First-principles data

Mo(110) (clean surface), surface Mo atom (bonded to H and 10 Mo, and to P of the adsorbate; level with the adsorbate-free surface's top heavy atom; one of 3 alike) beside reacted PH3 (split into P (on Mo) and 3 × H (on Mo)), surface coverage 0.89 nm⁻² | r2SCAN ΔSCF on r2SCAN+rVV10 geometries (remark: its lab check passed, but had no case like this; other products may be lower) | core-level Mo 3d5/2 binding energy (from the Fermi level, calibrated to one measured line): 227.85 eV | core-level Mo 3d5/2 binding-energy shift (relative to the substrate's own line): -0.04 eV | initial-state part of the Mo 3d5/2 shift (relative to the substrate's own line): 0.02 eV | final-state (screening) part of the Mo 3d5/2 shift (relative to the substrate's own line): -0.06 eV